## Cu₂InAlO₄ (P-3m1)
HSEsol results
calculated bandgap: 1.92 eV

## InGaAlSb2As (Pm)
DFT-PBEsol results
calculated bandgap: 0.00 eV

## Pb₂ZrSnO₆ (Pmm2)
HSE06@PBE results
calculated bandgap: 3.41 eV

## ZrSnS₂Se₂ (P2/m), 2D form, layer number N = 1
PBE+rVV10L results
calculated bandgap: 0.00 eV

## BaSrTi₂O₆ (I4mm)
DFT-PBEsol results
calculated bandgap: 1.80 eV
observed: Ba0.5Sr0.5TiO3 (alloy, Pm-3m): optical gap = 3.05 eV (film, spin-coated at 5500 rpm on Si, annealed at 850 C, Tauc plot from reflectance)

## Mg2HfZrTi2O10 (Cm)
DFT-PBEsol results
calculated bandgap: 3.06 eV

## YMnAs2 (P4/nmm), (100) surface, 7.7 Å film
RPBE results
calculated bandgap: 0.00 eV

## Ga₃SeS₂ (C2/m), 2D form, layer number N = 1
HSE06@PBE results
calculated bandgap: 3.10 eV